an O vacancy in a TiN(111)/orthorhombic Hf0.5Zr0.5O2/TiN(111) stack with 5.6 extra O atoms per nm² (mixed Hf/Ti site (2 Hf, 3 Ti), 1.5 Å from the electrode's outermost plane at interface 1, 6.3×10¹³ cm⁻²) was studied in DFT-PBEsol (remark: one site in one model; the defect moves or rebonds away from this site), where its ΔN_Bader of the electrode due to the defect (positive for electrons gained) equals 1.37. Within DFT-r2SCAN, an O vacancy in a stack of monoclinic HfO2(010) between TiN(001) electrodes with 7.5 more O per nm² (4.4 Å from the electrode's outer plane at interface 2, in the monoclinic HfO2, at a site bonded to 3 Hf, 9.4×10¹³ per cm²) (remark: one site in one model) is found to have a ΔN_Bader of the electrode due to the defect (positive for electrons gained) of 0.71 and a minimum Hf–Hf separation across the vacancy of 3.68 Å. an O vacancy in a stack of amorphous ZrO2 between TiN(001) electrodes (4.1 Å from the electrode's outer plane at interface 1, in the amorphous ZrO2, at a site bonded to 4 Zr, 8.6×10¹³ per cm²) was studied in DFT-r2SCAN (remark: one site in one model; includes another atom's leaving its site; the defect moves or rebonds away from this site), where its ΔN_Bader of the electrode due to the defect (positive for electrons gained) equals 0.89 and its minimum Zr–Zr separation across the vacancy equals 3.50 Å. Within DFT-r2SCAN, substitutional H at the O site in an amorphous HfO2 stack between TaN(001) electrodes with 4.8 extra O/nm² (mixed Hf/Ta site (2 Hf, 1 Ta), 1.9 Å from the electrode's outermost plane at interface 1, 8.0×10¹³ cm⁻²) (remark: one site in one model; the defect moves or rebonds away from this site) is found to have a ΔN_Bader of the electrode due to the defect (positive for electrons gained) of 0.63, a H–Ta bond length, the shortest bond of the H atom of 1.88 Å and a q_B(H), the net Bader charge of -0.53 e. Within DFT-HSE06, an O vacancy in a stack of amorphous HfO2 between Ru(0001) electrodes (2.3 Å from the electrode's outer plane at interface 2, at a site bonded to 3 Hf + 1 Ru, 10.5×10¹³ per cm²) (remark: one site in one model; the defect moves or rebonds away from this site; includes another atom's leaving its site; run without spin) is found to have a ΔN_Bader of the electrode due to the defect (positive for electrons gained) of 0.93. Ru on Al's site in a stack of amorphous Al2O3 between Ru(0001) electrodes (mixed O/Ru site (3 O, 2 Ru), 2.0 Å from the electrode's outermost plane at interface 1, 10.5×10¹³ cm⁻²) was studied in DFT-HSE06 (remark: one site in one model; includes a false magnetism of the electrode), where its ΔN_Bader of the electrode due to the defect (positive for electrons gained) equals -0.78 and its q_B(Ru), the net Bader charge equals 0.78 e. Within DFT-PBEsol, interstitial N in a stack of monoclinic HfO2(010) between W(110) electrodes with 5.6 more O per nm² (1.7 Å from the electrode's outer plane at interface 1, 9.4×10¹³ per cm²) (remark: one site in one model; the defect moves or rebonds away from this site) is found to have a ΔN_Bader of the electrode due to the defect (positive for electrons gained) of -1.20 and a q_B(N), the net Bader charge of -1.47 e. Within LAK, the C_O substitutional defect in the Ti3AlC(001)/m-HfO2(001)/Ti3AlC(001) heterostructure (mixed Hf/Ti site (2 Hf, 1 Ti), 1.5 Å from the electrode's outermost plane at interface 1, 7.5×10¹³ cm⁻²) (remark: one site in one model; the defect moves or rebonds away from this site) is found to have a ΔN_Bader of the electrode due to the defect (positive for electrons gained) of -1.29 and a q_B(C), the net Bader charge of -2.39 e. Within DFT-HSE06, a vacancy on an O site in a stack of m-HfO2(001) with TaC(001) electrodes on both sides (interface 2, m-HfO2 side, 4.7 Å from the electrode's surface plane, site bonded to 3 Hf, 7.5×10¹³ /cm²) (remark: one site in one model) is found to have a ΔN_Bader of the electrode due to the defect (positive for electrons gained) of 0.48 and a minimum Hf–Hf separation across the vacancy of 3.40 Å. Cl interstitial in an Mo(110)-electroded amorphous Al2O3 stack (2.6 Å from the outermost atomic plane of the electrode at interface 1, 8.9×10¹³ cm⁻²) was studied in LAK (remark: one site in one model; unstable Bader basins), where its ΔN_Bader of the electrode due to the defect (positive for electrons gained) equals -0.51 and its q_B(Cl), the net Bader charge equals -0.80 e. Within DFT-r2SCAN, interstitial H in a stack of amorphous HfO2 and amorphous SiO2 between TiN(001) electrodes with 1.7 more O per nm² (10.9 Å from the electrode's outer plane at interface 1 (with the amorphous HfO2) and 1.4 Å from the boundary between the oxides, in the amorphous HfO2, 8.6×10¹³ per cm²) (remark: one site in one model) is found to have a ΔN_Bader of the electrode due to the defect (positive for electrons gained) of -0.51, a q_B(H), the net Bader charge of -0.55 e and a H–Hf bond length, the shortest bond of the H atom of 2 Å. Al substituting for Hf in an orthorhombic Hf0.5Zr0.5O2 capacitor with W(001) electrodes (6-fold O-coordinated site in o-Hf0.5Zr0.5O2, 3.1 Å from the outer electrode plane at interface 1, 7.5×10¹³ cm⁻²) was studied in DFT-HSE06 (remark: one site in one model), where its ΔN_Bader of the electrode due to the defect (positive for electrons gained) equals -0.37 and its q_B(Al), the net Bader charge equals 2.57 e. N replacing O in the Pt(111)/m-HfO2(010)/Pt(111) MIM stack (mixed Hf/Pt site (2 Hf, 1 Pt), 1.3 Å from the electrode's outermost plane at interface 1, 9.4×10¹³ cm⁻²) was studied in DFT-HSE06 (remark: one site in one model; the defect moves or rebonds away from this site; run without spin), where its ΔN_Bader of the electrode due to the defect (positive for electrons gained) equals -0.01 and its q_B(N), the net Bader charge equals -1.00 e. Within DFT-HSE06, substitutional niobium on the hafnium site in a monoclinic HfO2(010) capacitor with two Mo(110) electrodes and 5.6 extra oxygen atoms per square nanometer (interface 1, m-HfO2 side, 3.2 Å from the electrode's surface plane, site bonded to 7 O, 9.4×10¹³ /cm²) (remark: one site in one model) is found to have a ΔN_Bader of the electrode due to the defect (positive for electrons gained) of 0.33 and a q_B(Nb), the net Bader charge of 2.88 e. N_i in a supercell of a-SiO2 between TiN(001) electrode slabs with an added 1.7 O per nm² (2.0 Å from the outermost atomic plane of the electrode at interface 1, 8.6×10¹³ cm⁻²) was studied in DFT-PBEsol (remark: one site in one model), where its ΔN_Bader of the electrode due to the defect (positive for electrons gained) equals -1.47 and its q_B(N), the net Bader charge equals -1.58 e. H_i in a supercell of a-SiO2 between TaN(001) electrode slabs with an added 4.0 O per nm² (8.2 Å from the outer electrode plane, interface 1, amorphous SiO2 region, 8.0×10¹³ per cm²) was studied in LAK (remark: one site in one model), where its ΔN_Bader of the electrode due to the defect (positive for electrons gained) equals -0.63 and its q_B(H), the net Bader charge equals -0.72 e. N_O in the W(110)/a-SiO2/W(110) stack with 1.8 excess O per nm² (mixed Si/W site (1 Si, 2 W), 1.3 Å from the electrode's outermost plane at interface 1, 8.8×10¹³ cm⁻²) was studied in DFT-HSE06 (remark: one site in one model), where its ΔN_Bader of the electrode due to the defect (positive for electrons gained) equals -0.39 and its q_B(N), the net Bader charge equals -1.84 e. Within DFT-PBEsol, N_O point defect in a-Al2O3 sandwiched by Pt(111) contacts (mixed Al/Pt site (2 Al, 1 Pt), 1.1 Å from the electrode's outermost plane at interface 1, 9.9×10¹³ cm⁻²) (remark: one site in one model; the defect moves or rebonds away from this site) is found to have a ΔN_Bader of the electrode due to the defect (positive for electrons gained) of -0.04 and a q_B(N), the net Bader charge of -1.02 e. Within LAK, interstitial O in a stack of amorphous Al2O3 between W(110) electrodes (2.2 Å from the electrode's outer plane at interface 1, 8.8×10¹³ per cm²) (remark: one site in one model; unstable Bader basins) is found to have a ΔN_Bader of the electrode due to the defect (positive for electrons gained) of -1.40 and a q_B(O), the net Bader charge of -1.63 e. substitutional C at the O site in an amorphous Al2O3 stack between TiN(001) electrodes with 5.2 extra O/nm² (mixed Al/Ti site (2 Al, 1 Ti), 2.0 Å from the electrode's outermost plane at interface 1, 8.6×10¹³ cm⁻²) was studied in LAK (remark: one site in one model), where its ΔN_Bader of the electrode due to the defect (positive for electrons gained) equals -0.22 and its q_B(C), the net Bader charge equals -1.73 e. an O vacancy in a stack of amorphous SiO2 sandwiched between Ru(0001) electrodes, with an excess of 1.1 O per nm² (mixed Ru/Si site (2 Ru, 1 Si), 1.8 Å from the electrode's outermost plane at interface 2, 10.5×10¹³ cm⁻²) was studied in DFT-HSE06 (remark: one site in one model; run without spin), where its ΔN_Bader of the electrode due to the defect (positive for electrons gained) equals 0.54. F_O in the Mo(110)/a-SiO2/Mo(110) stack with 1.8 excess O per nm² (within the amorphous SiO2 layer, d = 4.6 Å from the electrode's outermost plane, interface 1, 2 Si neighbours, 8.9×10¹³ cm^-2) was studied in LAK (remark: one site in one model; includes another atom's leaving its site), where its ΔN_Bader of the electrode due to the defect (positive for electrons gained) equals -0.76 and its q_B(F), the net Bader charge equals -0.87 e. Within DFT-PBEsol, substitutional Cl at the O site in an amorphous Al2O3 stack between TaN(001) electrodes with 4.8 extra O/nm² (mixed Al/Ta site (2 Al, 1 Ta), 2.0 Å from the electrode's outermost plane at interface 1, 8.0×10¹³ cm⁻²) (remark: one site in one model) is found to have a ΔN_Bader of the electrode due to the defect (positive for electrons gained) of 0.42 and a q_B(Cl), the net Bader charge of -0.78 e.